DFT results

Ag (111) on top of ReB2 (10−10) (rhenium diboride type); r2SCAN+rVV10; work of separation 2.85 J/m^2; work of adhesion (capped at twice the metal surface energy) 2.48 J/m^2; contact angle 0 °; interfacial spacing d 2.15 Å
Im-3m Mo(110) on Ima2 Ca2Al2O5(010); r2SCAN+rVV10 with HSE06 band edges (remark: this method failed a lab check: a barrier's change between two metals on one substrate); φ_Bn 1.67 eV; φ_Bp 3.62 eV